Within r2SCAN+D3(BJ), C2H6Cu (P21/c) is found to have an average of the 2 shortest interatomic distances from the Cu site of 2.016 angstrom.